Simulation summary

crystal & space group & case & functional & remark & result & measured \\
\hline
CaLaS2 & P4/mmm & (110) surface, 14.3 Å film & r²SCAN+SOC & - & work function Φ 1.93 eV & - \\
In3 Li2 Na1 Nb3 Rh3 & #44 & - & TM & doubtful: it includes the strain energy of another functional's geometry & formation energy per atom -0.26 eV atom⁻¹ & - \\
ordered Hf$_{0.5}$Ti$_{1.5}$Mn & #123 & - & r²SCAN & - & density of states within about 0.2 eV of the Fermi energy 1.036 states/eV per atom & - \\
Ca1 Ir1 Mg4 & #51 & Mn$_\text{Ir}$ defect, 1 out of 4 & r²SCAN & - & density of states within about 0.4 eV of the Fermi energy 0.519 states/eV per atom; spin polarization ratio near the Fermi energy -5.89 %; net spin magnetic moment per cell 3.532 μB; largest on-site spin moment 4.127 μB & - \\
Zr3Ni & Cmcm & (100) surface, 8.0 Å film & GGA-PBEsol & - & specific surface energy 1.95 J m⁻² & - \\
Cr5Fe3 & Cmmm & - & MEAM (force field) & without LO-TO splitting & highest Γ-point phonon frequency 264 cm^-1 & - \\
Ca1 Co3 Mg1 O8 & #8 & - & SevenNet-0 (machine-learned potential) & - & bulk modulus B$_{0}$ 96 GPa & - \\
Sc5RuAu4 & P4/mmm & - & GGA-PBEsol & - & mean atomic volume 18.3 Å³/atom & - \\
L12 TiRh$_{3}$ & - & Bi$_\text{Ti}$ defect, 1 out of 8 & r²SCAN & - & density of states within about 0.4 eV of the Fermi energy 0.802 states/eV per atom & - \\
Al1 Ta1 Y1 & #129 & (100) face, slab thickness = 4.1 Å & HSE12 & - & calculated band-gap energy 0.00 eV & - \\
Ti3FePd12 & P-6m2 & - & GGA-PBEsol & - & density of states within about 0.4 eV of the Fermi energy 0.577 states/eV per atom; spin polarization ratio near the Fermi energy -16.47 %; largest on-site spin moment 3.453 μB & - \\
Au1 Co4 Sc1 & #216 & neutral Au$_\text{Co}$ defect, supercell size: 24 atoms & GGA-PBEsol & - & density of states within about 0.4 eV of the Fermi energy 1.198 states/eV per atom; spin polarization ratio near the Fermi energy -68.56 %; net spin magnetic moment per cell 19.98 μB; largest on-site spin moment 1.454 μB & - \\
Co6 Ge6 Zr1 & #71 & As$_\text{Ge}$ defect (site 3 of 3), 1 out of 12 & HSE06 & - & density of states within about 0.4 eV of the Fermi energy 0.313 states/eV per atom & - \\
Ag1 In1 S5 Zn3 & #1 & Se$_\text{S}$ defect (site 2 of 10), 1 out of 20 & HSE06 & - & calculated largest energy gap near the Fermi level 2.304 eV; calculated highest occupied to lowest unoccupied eigenvalue gap 2.304 eV & - \\
La2 N4 W1 & #70 & (010) face, slab thickness = 5.3 Å & MACE-MPA-0+D3(BJ) (machine-learned potential) & - & specific surface energy 1.27 J m⁻² & - \\
O3 Si1 Zn1 & #72 & - & GW (G0W0@r²SCAN) & - & calculated largest energy gap near the Fermi level 6.313 eV; calculated highest occupied to lowest unoccupied eigenvalue gap 6.313 eV & - \\
NbWMo2 & Immm & (100) surface, 11.1 Å film & HISS & - & density of states within about 0.2 eV of the Fermi energy 0.549 states/eV per atom & - \\
Cs2PtCl2Br2 & Pmm2 & neutral Cl vacancy, 28-atom cell & r²SCAN & - & net spin magnetic moment per cell 1 μB; largest on-site spin moment 0.516 μB & - \\
LaZn3Si & I4mm & (100) surface, 4.2 Å film & BEEF-vdW & doubtful: it includes the strain energy of another functional's geometry & specific surface energy 1.13 J m⁻² & - \\
ordered HfSe$_{1.5}$Te$_{0.5}$ & #156 & P$_\text{Te}$ defect (site 1 of 2), 1 out of 8 & r²SCAN+D3(BJ) & - & density of states within about 0.4 eV of the Fermi energy 0.126 states/eV per atom & - \\
Ga2AlN2As & P3m1 & S substituting for As (next to 1 Al and 3 Ga), 25% S & mBEEF & doubtful: the cells may differ in a second way, such as a distortion that only some of them made, so their differences needn't come from the stated change & density of states within about 0.4 eV of the Fermi energy 0.127 states/eV per atom & - \\
InGaSb2 & Pmc21 & - & HSE06 & - & calculated band-gap energy 0.36 eV & Ga0.5In0.5Sb (alloy, F-43m): band gap 0.43 eV \\
BaCu2PdO4 & Ama2 & - & r²SCAN & doubtful: the cell and its end members may not have kept one structure & excess enthalpy over a mechanical mixture of Pm$\bar{3}$n BaCu$_{3}$O$_{4}$ and Pm$\bar{3}$n BaPd$_{3}$O$_{4}$ -14.34 meV/atom & - \\
Au1 Ni1 Pd1 Zn1 & #47 & - & HSE06 & doubtful: the cell isn't fully relaxed & net magnetization 0.24 μB per atom & - \\